Computed values

| Crystal | Symmetry | System | Method | Result |
|---|---|---|---|---|
| tantalum niobium nitride TaNb<sub>4</sub>N<sub>5</sub> | Cm | +3% biaxial strain in the (001) plane | DFT (r2SCAN) | density of states within about 0.2 eV of the Fermi energy 0.058 states/eV per atom; energy relative to the unstrained structure 40.69 meV per atom; avg. in-plane stress (+ = tension) 19.16 GPa |
| Sr2WMoO6 | Fm-3m | - | DFT (LDA) | density of states within about 0.2 eV of the Fermi energy 0.378 states/eV per atom; largest on-site spin moment 0.397 Bohr magnetons |
| strontium hafnium ruthenium silicide SrHfRu<sub>4</sub>Si<sub>4</sub> | C2/m | -0.8% biaxial strain in the (010) plane | RPBE | density of states within about 0.2 eV of the Fermi energy 0.480 states/eV per atom |
| intermetallic Ti<sub>2</sub>Nb<sub>3</sub>Mo<sub>3</sub> | Pmm2 | - | DFT (PBE) | density of states within about 0.2 eV of the Fermi energy 1.273 states/eV per atom |